{"compound": "NaScB2O5", "space_group": "#14", "method": "r2SCAN", "elastic constant C44 [GPa]": 30.4, "elastic constant C55 [GPa]": 34.3, "elastic constant C66 [GPa]": 74.1, "elastic constant C15 [GPa]": 25.0, "elastic constant C25 [GPa]": 2.0, "elastic constant C35 [GPa]": 1.4}